## monoclinic TaNb<sub>3</sub>Pt in Cm, #8
r2SCAN+SOC results
remark: doubtful: it includes the strain energy of another functional's geometry
excess enthalpy over a mechanical mixture of C2/m Nb<sub>4</sub>Pt and C2/m Ta<sub>4</sub>Pt: -6.079 meV per atom

## Ta2Nb2Pt in Cm
RPA@r2SCAN results
excess enthalpy over a mechanical mixture of C2/m Nb<sub>4</sub>Pt and C2/m Ta<sub>4</sub>Pt: 1.954 meV per atom